Computed values

1. La-Ag-Sn compound La4Ag3Sn (space group I4/mmm): PET-OMat-S (machine-learned potential) K0 48 GPa
2. CrRu3 (space group P63/mmc): DFT (PBEsol) K0 327 GPa
3. W-Pt compound WPt5 (space group R32): DFT (r2SCAN) K0 297 GPa
4. Zr-Ni-In compound ZrNi2In5 (space group I4/mmm): SevenNet-l3i5 (machine-learned potential) K0 94 GPa
5. Ca-Pt-Au compound Ca3Pt2Au (space group Cmmm): MACE-MPA-0 (machine-learned potential) K0 64 GPa
6. magnesium scandium boride MgSc2B6 (space group P6/mmm): DFT (PBEsol) K0 184 GPa
7. Sc-Ir-Cu-Al compound Sc4IrCu2Al (space group R-3m): PET-MAD-S 1.6 (machine-learned potential) K0 90 GPa
8. tantalum palladium sulfide Ta2PdS6 (space group C2/m): rVV10 K0 48 GPa
9. Hf-Sc-Rh-In compound Hf2ScRh2In3 (space group Ama2): PET-OMat-S (machine-learned potential) K0 108 GPa
10. ordered SnSe0.25S0.25Te0.5 (space group Pm): PET-MAD-S 1.6 (machine-learned potential) K0 22 GPa
11. Pd-Au-Ag compound PdAu4Ag3 (space group I4/mmm): DFT (PBEsol) K0 157 GPa
12. Zr-Cu compound Zr4Cu3 (space group I4/mmm): EAM (force field) K0 88 GPa
13. Ca2MgInO (space group P4/mmm): SevenNet-0 (machine-learned potential) (remark: doubtful: it relaxed to a cell whose proportions differ from the given one's by over 8%) K0 61 GPa
14. RuCo2Ni2RhAl6 (space group Pmm2): DFT (PBEsol) K0 190 GPa
15. V-Ni compound VNi8 (space group I4/mmm): DFT (PBEsol) K0 237 GPa
16. cadmium mercury zinc telluride Cd2HgZn3Te6 (space group P31m): DFT (PBEsol) K0 45 GPa
17. zirconium tantalum platinum germanide ZrTa3Pt2Ge4 (space group Cm): DFT (r2SCAN) K0 181 GPa
18. CdZnSn2As4 (space group I-4): PET-MAD-S 1.6 (machine-learned potential) K0 56 GPa
19. ZrNbCGe (space group P-3m1): DFT (PBEsol) K0 180 GPa
20. La-Cu-Pd-Al compound La2Cu3Pd3Al (space group P1): PET-OMat-S (machine-learned potential) K0 93 GPa
21. Sr2Sc2CuAgTe6 (space group Amm2): PET-OMAD-S (machine-learned potential) K0 41 GPa
22. barium strontium oxide BaSr5O6 (space group C2/m): SevenNet-l3i5 (machine-learned potential) K0 81 GPa
23. Sc3GeN (space group P4/mbm): PET-MAD-S 1.6 (machine-learned potential) K0 114 GPa
24. SrRu2GeP (space group I4mm): PET-MAD-S 1.6 (machine-learned potential) K0 70 GPa